DFT results

formula	symmetry	method	result
KLaTe2	R-3m	r2SCAN+rVV10	m*_DOS (electrons) 1.5 m_e; conduction-band effective DOS at 300 K 4.4e+19 cm⁻³; ΔE to next CB 0.89 eV; hole effective mass 0.81 m_e; mh* (DOS) 1.4 m_e; effective DOS Nv (T = 300 K) 4.3e+19 cm⁻³
MnCu4Zn7	P-1	r²SCAN	avg. Bader charge (Mn) 0.51 e; avg. Bader charge (Cu) -0.20 e; avg. Bader charge (Zn) 0.04 e